Within r2SCAN meta-GGA, Pd7SnP2 (I4/mmm) is found to have a free-carrier plasma frequency of 4.27 eV, a square root of the mean-square Fermi velocity of 4.61 ×10⁵ m/s, an electrical resistivity times electron MFP of 14.3 ×10⁻¹⁶ Ω m², a lowest free-carrier plasma energy of 3.31 eV, a Drude plasma energy (maximum over directions) of 4.68 eV and a ρλ along the most favorable axis of 11.4 ×10⁻¹⁶ Ω m².
Within r2SCAN meta-GGA, Ca5Au6In (Immm, orthorhombic) is found to have a free-carrier plasma frequency of 4.03 eV, a square root of the mean-square Fermi velocity of 5.11 ×10⁵ m/s, an electrical resistivity times electron MFP of 17.3 ×10⁻¹⁶ Ω m², a lowest free-carrier plasma energy of 3.53 eV, a Drude plasma energy (maximum over directions) of 4.83 eV and a ρλ along the most favorable axis of 12.6 ×10⁻¹⁶ Ω m².
Within r2SCAN meta-GGA, Co7Ga3 (C2/m, monoclinic) is found to have a free-carrier plasma frequency of 5.40 eV, a square root of the mean-square Fermi velocity of 5.21 ×10⁵ m/s, an electrical resistivity times electron MFP of 11.8 ×10⁻¹⁶ Ω m², a lowest free-carrier plasma energy of 4.98 eV, a Drude plasma energy (maximum over directions) of 5.77 eV and a ρλ along the most favorable axis of 9.17 ×10⁻¹⁶ Ω m².
Within r2SCAN meta-GGA, Mg6FeGa2 (P-62m, hexagonal) is found to have a free-carrier plasma frequency of 4.14 eV, a square root of the mean-square Fermi velocity of 5.74 ×10⁵ m/s, an electrical resistivity times electron MFP of 18.4 ×10⁻¹⁶ Ω m², a lowest free-carrier plasma energy of 3.63 eV, a Drude plasma energy (maximum over directions) of 5.01 eV and a ρλ along the most favorable axis of 13.8 ×10⁻¹⁶ Ω m².
FeNi2 (I41/amd) was studied in r2SCAN meta-GGA, where its free-carrier plasma frequency equals 6.07 eV, its square root of the mean-square Fermi velocity equals 3.85 ×10⁵ m/s, its electrical resistivity times electron MFP equals 9.76 ×10⁻¹⁶ Ω m², its lowest free-carrier plasma energy equals 6.07 eV, its Drude plasma energy (maximum over directions) equals 6.09 eV and its ρλ along the most favorable axis equals 9.34 ×10⁻¹⁶ Ω m².
Within r2SCAN meta-GGA, ZrAu5 (C2/m) is found to have a free-carrier plasma frequency of 4.70 eV, a square root of the mean-square Fermi velocity of 6.01 ×10⁵ m/s, an electrical resistivity times electron MFP of 14.3 ×10⁻¹⁶ Ω m², a lowest free-carrier plasma energy of 4.14 eV, a Drude plasma energy (maximum over directions) of 5.37 eV and a ρλ along the most favorable axis of 11.5 ×10⁻¹⁶ Ω m².
Ca3Hg2In (P4/mmm) was studied in r2SCAN meta-GGA, where its free-carrier plasma frequency equals 5.85 eV, its square root of the mean-square Fermi velocity equals 8.77 ×10⁵ m/s, its electrical resistivity times electron MFP equals 13.2 ×10⁻¹⁶ Ω m², its lowest free-carrier plasma energy equals 5.21 eV, its Drude plasma energy (maximum over directions) equals 6.15 eV and its ρλ along the most favorable axis equals 11.9 ×10⁻¹⁶ Ω m².
Within r2SCAN meta-GGA, TaNbNi (Ima2, orthorhombic) is found to have a free-carrier plasma frequency of 3.80 eV, a square root of the mean-square Fermi velocity of 2.93 ×10⁵ m/s, an electrical resistivity times electron MFP of 10.6 ×10⁻¹⁶ Ω m², a lowest free-carrier plasma energy of 3.48 eV, a Drude plasma energy (maximum over directions) of 4.30 eV and a ρλ along the most favorable axis of 8.67 ×10⁻¹⁶ Ω m².
Within r2SCAN meta-GGA, Pt2Cu5Ga (Pbam, orthorhombic) is found to have a free-carrier plasma frequency of 5.31 eV, a square root of the mean-square Fermi velocity of 7.76 ×10⁵ m/s, an electrical resistivity times electron MFP of 14.6 ×10⁻¹⁶ Ω m², a lowest free-carrier plasma energy of 5.01 eV, a Drude plasma energy (maximum over directions) of 5.77 eV and a ρλ along the most favorable axis of 12.4 ×10⁻¹⁶ Ω m².
Within r2SCAN meta-GGA, Fe14CoZn (Cmmm, orthorhombic) is found to have a free-carrier plasma frequency of 5.24 eV, a square root of the mean-square Fermi velocity of 4.72 ×10⁵ m/s, an electrical resistivity times electron MFP of 11.1 ×10⁻¹⁶ Ω m², a lowest free-carrier plasma energy of 5.11 eV, a Drude plasma energy (maximum over directions) of 5.43 eV and a ρλ along the most favorable axis of 9.25 ×10⁻¹⁶ Ω m².
NiAs-type CrSb (P6_3/mmc, hexagonal) was studied in r2SCAN meta-GGA, where its free-carrier plasma frequency equals 2.87 eV, its square root of the mean-square Fermi velocity equals 3.70 ×10⁵ m/s, its electrical resistivity times electron MFP equals 29.1 ×10⁻¹⁶ Ω m², its lowest free-carrier plasma energy equals 2.84 eV, its Drude plasma energy (maximum over directions) equals 2.93 eV and its ρλ along the most favorable axis equals 24.2 ×10⁻¹⁶ Ω m².
Within r2SCAN meta-GGA, ScHf2Zr3N6 (C2/m, monoclinic) is found to have a free-carrier plasma frequency of 6.40 eV, a square root of the mean-square Fermi velocity of 8.22 ×10⁵ m/s, an electrical resistivity times electron MFP of 10.4 ×10⁻¹⁶ Ω m², a lowest free-carrier plasma energy of 5.60 eV, a Drude plasma energy (maximum over directions) of 6.89 eV and a ρλ along the most favorable axis of 9.26 ×10⁻¹⁶ Ω m².
ZrMnAs (Pnma, orthorhombic) was studied in r2SCAN meta-GGA, where its free-carrier plasma frequency equals 2.19 eV, its square root of the mean-square Fermi velocity equals 2.20 ×10⁵ m/s, its electrical resistivity times electron MFP equals 24.9 ×10⁻¹⁶ Ω m², its lowest free-carrier plasma energy equals 2.10 eV, its Drude plasma energy (maximum over directions) equals 2.26 eV and its ρλ along the most favorable axis equals 23.9 ×10⁻¹⁶ Ω m².
Within r²SCAN+rVV10, CaZn3Sb3 (P6_3/m, hexagonal) is found to have a free-carrier plasma frequency of 2.45 eV, a square root of the mean-square Fermi velocity of 3.96 ×10⁵ m/s, an electrical resistivity times electron MFP of 34.5 ×10⁻¹⁶ Ω m², a lowest free-carrier plasma energy of 2.03 eV, a Drude plasma energy (maximum over directions) of 3.13 eV and a ρλ along the most favorable axis of 21.0 ×10⁻¹⁶ Ω m².
Within r2SCAN meta-GGA, MgNi2Al3 (P4/mmm, tetragonal) is found to have a free-carrier plasma frequency of 6.00 eV, a square root of the mean-square Fermi velocity of 7.37 ×10⁵ m/s, an electrical resistivity times electron MFP of 10.4 ×10⁻¹⁶ Ω m², a lowest free-carrier plasma energy of 5.08 eV, a Drude plasma energy (maximum over directions) of 6.41 eV and a ρλ along the most favorable axis of 8.93 ×10⁻¹⁶ Ω m².
Within r²SCAN+rVV10, Ag5Br4F2 (C2/m) is found to have a free-carrier plasma frequency of 1.50 eV, a square root of the mean-square Fermi velocity of 2.06 ×10⁵ m/s, an electrical resistivity times electron MFP of 47.8 ×10⁻¹⁶ Ω m², a lowest free-carrier plasma energy of 0.74 eV, a Drude plasma energy (maximum over directions) of 2.21 eV and a ρλ along the most favorable axis of 24.3 ×10⁻¹⁶ Ω m².